Relaxed structures from a DFT study of Ir on Si's site at the Lomer edge dislocation in Si (Fd-3m)

They can include metastable forms and reference structures, such as a clean host or a free molecule. Learned potentials proposed many of the starting structures, and made any amorphous part.

The defect in the dipole's cell (IrSi559, net moment 1 μB), relaxed in r2SCAN:
560
Lattice="19.118 -19.3038 -1.9265 19.1181 19.3038 1.9234 0 0 15.3992" pbc="T T T"
Si 19.197 -17.247 -0.002
Si 21.213 -15.864 -0.002
Si 17.389 -15.839 -0.002
Si 15.894 -11.675 -0.001
Si 19.627 -11.735 -0.002
Si 23.467 -11.729 -0.002
Si 12.128 -11.552 -0.002
Si 25.448 -10.366 -0.002
Si 10.193 -10.292 -0.001
Si 14.052 -10.286 -0.001
Si 17.783 -10.313 -0.001
Si 21.55 -10.341 -0.002
Si 8.272 -6.474 -0.001
Si 12.115 -6.468 -0.001
Si 15.831 -6.295 -0.001
Si 19.534 -6.186 -0.001
Si 23.402 -6.164 -0.002
Si 27.36 -6.04 -0.002
Si 31.277 -6.034 -0.002
Si 10.192 -5.237 -0.001
Si 6.489 -5.024 -0.001
Si 13.898 -5.016 0
Si 17.585 -4.799 -0.001
Si 21.4 -4.801 -0.001
Si 25.303 -4.748 -0.002
Si 33.339 -4.739 -0.003
Si 29.317 -4.571 -0.002
Si 9 -1.244 -0.001
Si 11.38 -1.242 0
Si 5.409 -0.765 -0.001
Si 1.539 -0.709 -0.001
Si 14.968 -0.75 -0.001
Si 22.742 -0.74 0.003
Si 35.905 -0.665 -0.003
Si 18.904 -0.591 0
Si 26.685 -0.556 -0.002
Si 31.964 -0.543 -0.003
Si 20.249 2.032 1.807
Si 18.848 -18.591 1.923
Si 17.578 -14.483 1.923
Si 21.393 -14.493 1.923
Si 19.53 -13.103 1.923
Si 23.393 -13.132 1.923
Si 15.826 -12.988 1.924
Si 10.194 -9.011 1.924
Si 14.053 -9.001 1.923
Si 17.784 -8.976 1.924
Si 21.552 -8.95 1.923
Si 25.45 -8.932 1.923
Si 29.314 -8.927 1.924
Si 8.26 -7.749 1.925
Si 12.125 -7.744 1.924
Si 15.897 -7.611 1.923
Si 19.628 -7.554 1.923
Si 23.472 -7.566 1.923
Si 27.38 -7.484 1.925
Si 10.194 -3.992 1.925
Si 6.583 -3.723 1.925
Si 13.809 -3.714 1.924
Si 17.408 -3.418 1.905
Si 21.234 -3.429 1.923
Si 25.195 -3.366 1.935
Si 33.466 -3.341 1.922
Si 29.322 -3.111 1.924
Si 8.505 -2.477 1.924
Si 11.883 -2.475 1.925
Si 4.986 -2.099 1.925
Si 15.402 -2.084 1.92
Si 23.105 -2.055 1.929
Si 19.24 -2.01 1.911
Si 35.571 -2.019 1.922
Si 27.073 -1.901 1.925
Si 31.572 -1.894 1.922
Si 7.934 1.897 1.924
Si 12.436 1.901 1.925
Si 3.935 2.023 1.924
Si 16.431 2.041 1.924
Si 24.098 2.08 1.907
Si 34.521 2.102 1.921
Si 27.623 2.476 1.919
Si 31.004 2.481 1.923
Si 10.185 3.114 1.924
Si 6.04 3.345 1.924
Si 14.326 3.352 1.927
Si 22.095 3.418 1.887
Si 18.269 3.457 1.925
Si 25.693 3.708 1.918
Si 32.925 3.726 1.922
Si 29.312 3.993 1.921
Si 8.255 7.486 1.924
Si 12.127 7.486 1.925
Si 16.03 7.576 1.926
Si 19.876 7.562 1.922
Si 23.61 7.619 1.922
Si 27.379 7.745 1.922
Si 10.192 8.929 1.924
Si 14.052 8.939 1.925
Si 17.953 8.956 1.924
Si 21.721 8.982 1.923
Si 25.454 9.006 1.924
Si 23.68 12.992 1.923
Si 16.112 13.137 1.924
Si 19.976 13.108 1.923
Si 18.113 14.498 1.923
Si 21.928 14.487 1.923
Si 19.197 -17.247 3.848
Si 21.214 -15.864 3.848
Si 17.389 -15.839 3.848
Si 15.894 -11.675 3.849
Si 19.627 -11.735 3.848
Si 23.467 -11.73 3.848
Si 12.127 -11.552 3.848
Si 25.448 -10.366 3.848
Si 10.191 -10.293 3.848
Si 14.051 -10.287 3.848
Si 17.783 -10.313 3.849
Si 21.55 -10.341 3.848
Si 12.116 -6.468 3.849
Si 15.836 -6.288 3.841
Si 19.532 -6.184 3.847
Si 23.402 -6.164 3.849
Si 31.277 -6.033 3.848
Si 10.192 -5.239 3.85
Si 6.489 -5.024 3.85
Si 13.899 -5.016 3.848
Si 17.591 -4.786 3.836
Si 21.4 -4.801 3.847
Si 33.339 -4.739 3.848
Si 29.318 -4.572 3.849
Si 9.001 -1.243 3.849
Si 11.383 -1.242 3.849
Si 5.409 -0.765 3.849
Si 14.974 -0.756 3.847
Si 1.539 -0.709 3.849
Si 18.847 -0.698 3.844
Si 22.724 -0.675 3.829
Si 35.904 -0.665 3.846
Si 26.667 -0.545 3.845
Si 31.963 -0.542 3.847
Si 7.543 0.546 3.849
Si 12.837 0.55 3.848
Si 3.602 0.669 3.849
Si 16.78 0.679 3.842
Si 20.661 0.714 3.79
Si 24.528 0.762 3.841
Si 34.097 0.769 3.847
Si 28.122 1.246 3.846
Si 30.504 1.246 3.847
Si 10.188 4.575 3.85
Si 6.166 4.743 3.849
Si 21.907 4.786 3.83
Si 25.604 5.014 3.841
Si 33.016 5.027 3.847
Si 29.311 5.239 3.846
Si 8.228 6.038 3.849
Si 19.97 6.188 3.844
Si 23.666 6.287 3.834
Si 27.386 6.467 3.845
Si 31.232 6.476 3.846
Si 17.954 10.347 3.849
Si 21.722 10.317 3.848
Si 25.454 10.29 3.848
Si 16.037 11.735 3.849
Si 19.878 11.74 3.849
Si 23.612 11.679 3.848
Si 12.131 11.823 3.85
Si 22.117 15.843 3.848
Si 18.293 15.868 3.849
Si 20.309 17.251 3.848
Si 8.271 -6.476 3.851
Si 27.361 -6.042 3.854
Si 25.305 -4.752 3.858
Si 14.208 4.747 3.852
Si 18.095 4.817 3.853
Si 12.148 6.04 3.851
Si 16.098 6.176 3.852
Si 14.056 10.372 3.85
Si 18.848 -18.591 5.773
Si 17.578 -14.482 5.773
Si 21.393 -14.493 5.773
Si 19.529 -13.103 5.773
Si 23.393 -13.132 5.772
Si 15.826 -12.988 5.774
Si 10.192 -9.013 5.774
Si 14.054 -8.998 5.77
Si 17.783 -8.975 5.773
Si 21.55 -8.949 5.773
Si 25.449 -8.932 5.773
Si 29.314 -8.927 5.775
Si 8.255 -7.756 5.774
Si 12.124 -7.744 5.774
Si 15.9 -7.605 5.768
Si 19.627 -7.552 5.773
Si 23.47 -7.565 5.773
Si 27.38 -7.486 5.777
Si 10.192 -3.991 5.774
Si 6.582 -3.722 5.774
Si 13.805 -3.715 5.773
Si 17.391 -3.446 5.77
Si 21.217 -3.429 5.77
Si 25.165 -3.34 5.772
Si 33.464 -3.34 5.772
Si 29.314 -3.108 5.772
Si 8.503 -2.477 5.773
Si 11.88 -2.475 5.774
Si 4.985 -2.098 5.774
Si 15.401 -2.09 5.772
Si 19.203 -2.04 5.771
Si 23.057 -2.013 5.767
Si 35.569 -2.019 5.771
Si 27.059 -1.892 5.772
Si 31.569 -1.892 5.772
Si 7.936 1.897 5.774
Si 12.445 1.898 5.774
Si 3.936 2.023 5.774
Si 16.447 2.024 5.772
Si 20.305 2.049 5.751
Si 24.103 2.092 5.768
Si 34.521 2.102 5.771
Si 27.624 2.479 5.771
Si 31.002 2.48 5.772
Si 10.19 3.113 5.774
Si 6.041 3.345 5.774
Si 14.339 3.345 5.774
Si 18.289 3.438 5.769
Si 22.115 3.452 5.768
Si 25.699 3.718 5.77
Si 32.923 3.725 5.772
Si 29.313 3.994 5.772
Si 8.255 7.486 5.775
Si 12.128 7.486 5.776
Si 16.031 7.574 5.777
Si 19.877 7.557 5.771
Si 23.603 7.604 5.764
Si 27.377 7.742 5.771
Si 10.193 8.928 5.776
Si 14.053 8.938 5.776
Si 17.954 8.954 5.773
Si 21.722 8.978 5.771
Si 25.448 8.997 5.768
Si 23.68 12.991 5.773
Si 16.112 13.137 5.774
Si 19.976 13.107 5.774
Si 18.113 14.497 5.774
Si 21.928 14.486 5.773
Si 19.197 -17.247 7.698
Si 21.213 -15.864 7.697
Si 17.389 -15.839 7.697
Si 15.894 -11.674 7.698
Si 19.626 -11.734 7.698
Si 23.466 -11.729 7.697
Si 12.13 -11.549 7.698
Si 25.447 -10.367 7.697
Si 10.192 -10.292 7.699
Si 14.054 -10.281 7.698
Si 17.782 -10.311 7.698
Si 21.549 -10.34 7.698
Si 8.27 -6.476 7.697
Si 12.114 -6.468 7.698
Si 15.829 -6.298 7.698
Si 19.531 -6.186 7.699
Si 23.397 -6.161 7.698
Si 27.352 -6.033 7.697
Si 31.275 -6.032 7.697
Si 10.19 -5.239 7.697
Si 6.489 -5.024 7.698
Si 13.898 -5.017 7.699
Si 17.582 -4.803 7.699
Si 21.396 -4.798 7.698
Si 25.29 -4.735 7.698
Si 33.338 -4.738 7.697
Si 29.314 -4.569 7.697
Si 9 -1.243 7.698
Si 11.382 -1.242 7.699
Si 5.409 -0.765 7.699
Si 14.974 -0.76 7.699
Si 1.539 -0.709 7.699
Si 18.847 -0.703 7.699
Si 22.721 -0.668 7.7
Si 35.903 -0.665 7.696
Si 26.665 -0.543 7.697
Si 31.962 -0.542 7.697
Si 7.543 0.546 7.699
Si 12.838 0.548 7.699
Si 3.602 0.669 7.699
Si 16.782 0.674 7.699
Si 20.656 0.712 7.699
Si 24.529 0.766 7.698
Si 34.096 0.769 7.696
Si 28.122 1.247 7.697
Si 30.504 1.247 7.697
Si 10.191 4.574 7.699
Si 6.167 4.743 7.699
Si 14.215 4.741 7.699
Si 18.11 4.804 7.698
Si 21.921 4.807 7.698
Si 25.606 5.018 7.697
Si 33.017 5.027 7.697
Si 29.314 5.24 7.697
Si 8.229 6.037 7.699
Si 12.153 6.036 7.699
Si 16.107 6.167 7.699
Si 19.974 6.192 7.698
Si 23.675 6.301 7.697
Si 27.389 6.469 7.697
Si 31.234 6.478 7.698
Si 17.955 10.345 7.699
Si 21.723 10.313 7.697
Si 25.448 10.28 7.697
Si 14.055 10.374 7.699
Si 16.038 11.734 7.699
Si 19.879 11.738 7.698
Si 23.611 11.676 7.697
Si 12.131 11.824 7.699
Si 22.117 15.843 7.698
Si 18.292 15.869 7.698
Si 20.308 17.251 7.697
Si 18.848 -18.591 9.622
Si 17.578 -14.482 9.622
Si 21.392 -14.493 9.622
Si 19.529 -13.103 9.622
Si 23.393 -13.132 9.622
Si 15.825 -12.988 9.623
Si 10.194 -9.01 9.623
Si 14.056 -8.997 9.626
Si 17.784 -8.975 9.624
Si 21.551 -8.949 9.623
Si 25.45 -8.932 9.621
Si 29.314 -8.928 9.619
Si 8.26 -7.749 9.623
Si 12.126 -7.742 9.624
Si 15.901 -7.605 9.629
Si 19.628 -7.552 9.625
Si 23.47 -7.565 9.622
Si 27.38 -7.486 9.618
Si 10.191 -3.993 9.623
Si 6.582 -3.722 9.623
Si 13.805 -3.716 9.624
Si 17.391 -3.446 9.626
Si 21.216 -3.43 9.625
Si 25.165 -3.34 9.624
Si 33.464 -3.34 9.622
Si 29.314 -3.108 9.622
Si 8.503 -2.477 9.623
Si 11.88 -2.477 9.624
Si 4.985 -2.099 9.624
Si 15.4 -2.09 9.626
Si 19.202 -2.04 9.626
Si 23.056 -2.013 9.631
Si 35.569 -2.019 9.621
Si 27.059 -1.892 9.623
Si 31.569 -1.893 9.622
Si 7.936 1.897 9.624
Si 12.445 1.898 9.624
Si 3.936 2.023 9.624
Si 16.447 2.024 9.625
Si 20.305 2.05 9.646
Si 24.103 2.093 9.627
Si 34.521 2.102 9.621
Si 27.624 2.479 9.623
Si 31.002 2.48 9.622
Si 10.19 3.113 9.624
Si 6.041 3.345 9.623
Si 14.339 3.345 9.624
Si 18.289 3.438 9.628
Si 22.115 3.453 9.629
Si 25.699 3.719 9.625
Si 32.923 3.725 9.621
Si 29.313 3.994 9.622
Si 8.255 7.485 9.623
Si 12.128 7.484 9.623
Si 16.031 7.574 9.62
Si 19.877 7.557 9.625
Si 23.603 7.604 9.63
Si 27.378 7.742 9.624
Si 10.194 8.925 9.623
Si 14.053 8.938 9.621
Si 17.954 8.954 9.624
Si 21.722 8.978 9.624
Si 25.448 8.997 9.626
Si 23.679 12.991 9.621
Si 16.111 13.138 9.623
Si 19.975 13.107 9.622
Si 18.112 14.498 9.622
Si 21.927 14.486 9.622
Si 19.197 -17.247 11.547
Si 21.213 -15.864 11.547
Si 17.388 -15.839 11.547
Si 15.894 -11.675 11.548
Si 19.627 -11.735 11.547
Si 23.467 -11.729 11.547
Si 12.128 -11.551 11.548
Si 25.447 -10.366 11.547
Si 10.193 -10.291 11.548
Si 14.052 -10.286 11.548
Si 17.783 -10.312 11.548
Si 21.55 -10.341 11.547
Si 8.272 -6.474 11.548
Si 12.117 -6.468 11.549
Si 23.402 -6.164 11.546
Si 27.361 -6.042 11.541
Si 31.277 -6.034 11.545
Si 10.193 -5.237 11.549
Si 6.489 -5.024 11.548
Si 21.4 -4.801 11.549
Si 25.304 -4.751 11.538
Si 33.339 -4.739 11.546
Si 29.318 -4.572 11.545
Si 9.001 -1.243 11.548
Si 11.382 -1.243 11.549
Si 5.409 -0.765 11.548
Si 1.539 -0.709 11.549
Si 35.904 -0.665 11.546
Si 26.666 -0.545 11.55
Si 31.963 -0.542 11.546
Si 7.542 0.546 11.548
Si 12.836 0.549 11.55
Si 3.602 0.669 11.549
Si 34.097 0.768 11.546
Si 28.122 1.246 11.548
Si 30.504 1.246 11.547
Si 10.188 4.575 11.548
Si 6.166 4.743 11.548
Si 14.208 4.746 11.547
Si 18.094 4.818 11.543
Si 33.016 5.028 11.546
Si 29.312 5.24 11.547
Si 8.227 6.038 11.548
Si 12.149 6.039 11.547
Si 16.097 6.176 11.544
Si 27.386 6.467 11.549
Si 31.233 6.478 11.546
Si 17.954 10.347 11.548
Si 21.722 10.317 11.547
Si 25.455 10.29 11.546
Si 14.056 10.372 11.546
Si 16.037 11.735 11.547
Si 19.878 11.74 11.547
Si 23.612 11.679 11.547
Si 12.131 11.823 11.547
Si 22.116 15.843 11.547
Si 18.291 15.868 11.547
Si 20.308 17.251 11.547
Si 15.837 -6.288 11.557
Si 19.532 -6.184 11.551
Si 13.899 -5.016 11.55
Si 17.592 -4.785 11.562
Si 14.974 -0.756 11.55
Si 18.847 -0.698 11.552
Si 22.723 -0.674 11.57
Si 16.78 0.679 11.555
Si 20.66 0.715 11.606
Si 24.528 0.763 11.555
Si 21.908 4.787 11.566
Si 25.604 5.014 11.554
Si 19.97 6.189 11.553
Si 23.666 6.287 11.56
Si 18.849 -18.591 13.472
Si 17.578 -14.483 13.472
Si 21.393 -14.493 13.472
Si 19.53 -13.103 13.472
Si 23.393 -13.132 13.472
Si 15.826 -12.988 13.473
Si 10.194 -9.011 13.473
Si 14.053 -9.001 13.473
Si 17.784 -8.976 13.474
Si 21.552 -8.95 13.472
Si 25.45 -8.932 13.472
Si 29.314 -8.927 13.471
Si 8.259 -7.749 13.474
Si 12.126 -7.743 13.474
Si 15.897 -7.611 13.475
Si 19.628 -7.554 13.474
Si 23.471 -7.566 13.472
Si 27.38 -7.484 13.47
Si 10.195 -3.991 13.474
Si 6.583 -3.722 13.473
Si 13.81 -3.714 13.475
Si 17.408 -3.416 13.493
Si 21.234 -3.429 13.473
Si 25.194 -3.364 13.462
Si 33.466 -3.341 13.472
Si 29.322 -3.111 13.47
Si 8.505 -2.477 13.473
Si 11.883 -2.474 13.475
Si 4.986 -2.099 13.474
Si 15.402 -2.084 13.478
Si 23.104 -2.052 13.472
Si 19.241 -2.01 13.486
Si 35.571 -2.019 13.471
Si 27.073 -1.901 13.47
Si 31.572 -1.894 13.471
Si 7.933 1.897 13.473
Si 12.436 1.901 13.473
Si 3.935 2.023 13.474
Si 16.43 2.041 13.473
Si 24.096 2.08 13.489
Si 34.521 2.102 13.471
Si 27.623 2.476 13.474
Si 31.003 2.481 13.471
Si 10.184 3.114 13.473
Si 6.039 3.345 13.473
Si 14.325 3.352 13.471
Si 22.094 3.418 13.508
Si 18.266 3.459 13.471
Si 25.692 3.708 13.478
Si 32.925 3.726 13.471
Si 29.312 3.993 13.472
Si 8.255 7.486 13.473
Si 12.127 7.486 13.472
Si 16.03 7.576 13.471
Si 19.876 7.562 13.474
Si 23.611 7.619 13.472
Si 27.38 7.745 13.473
Si 10.192 8.928 13.472
Si 14.052 8.939 13.472
Si 17.952 8.957 13.473
Si 21.722 8.982 13.472
Si 25.455 9.006 13.471
Si 23.68 12.992 13.472
Si 16.112 13.137 13.473
Si 19.976 13.108 13.472
Si 18.113 14.498 13.472
Si 21.927 14.487 13.472
Si 20.246 2.035 13.587
Si 7.542 0.546 15.398
Si 12.829 0.553 15.399
Si 3.602 0.669 15.399
Si 16.766 0.695 15.398
Ir 20.758 0.674 15.396
Si 24.529 0.727 15.398
Si 34.098 0.768 15.396
Si 28.13 1.24 15.396
Si 30.51 1.249 15.397
Si 10.187 4.575 15.398
Si 6.166 4.743 15.398
Si 14.208 4.747 15.398
Si 18.093 4.822 15.398
Si 21.925 4.82 15.397
Si 25.606 5.018 15.397
Si 33.017 5.027 15.396
Si 29.314 5.24 15.396
Si 8.227 6.038 15.398
Si 12.148 6.04 15.398
Si 16.096 6.179 15.398
Si 19.969 6.194 15.398
Si 23.68 6.308 15.397
Si 27.389 6.469 15.397
Si 31.234 6.476 15.396
Si 17.954 10.347 15.398
Si 21.722 10.318 15.397
Si 25.454 10.29 15.397
Si 14.056 10.373 15.398
Si 16.037 11.735 15.398
Si 19.878 11.74 15.397
Si 23.612 11.679 15.397
Si 12.131 11.823 15.398
Si 22.117 15.843 15.397
Si 18.293 15.868 15.398
Si 20.309 17.251 15.397
